With DFT-r2SCAN, we obtain for Cs2AuBr in R3m, #160 a frequency of the lowest Γ-point optical mode (negative values denote imaginary frequencies) of 42.40 1/cm.